First-principles data

Crystal	System	Theory	off-centre shift of copper relative to the lattice site [angstrom]
zinc-blende InP	Cu substituting for In, charge state -2	DFT (r2SCAN)	0.01